Computed values

Q: What does HSE06 give for TiP-type ZrAs (applied [11-20]–[0001] shear of +3.6%)?
A: The electronic density of states near the Fermi level (within about 0.2 eV) is 0.256 states/eV per atom.

Task: estimate the AM05 result for TiMoCu in P4/nmm (+1.5% biaxial strain in the (100) plane, other dimensions held).
Answer: electronic density of states near the Fermi level (within about 0.2 eV) 0.555 states/eV per atom

Q: What does LDA give for ZnNi2Nb in P4/mmm, #123?
A: The electronic density of states near the Fermi level (within about 0.2 eV) is 0.545 states/eV per atom and the Fermi velocity averaged over the Fermi surface is 4.338 10⁵ m/s.

Q: What does rSCAN give for Sn4Si3C in P3m1, #156 (under biaxial strain of +2.25% in the (0001) plane, other dimensions fixed)?
A: The electronic density of states near the Fermi level (within about 0.2 eV) is 0.088 states/eV per atom.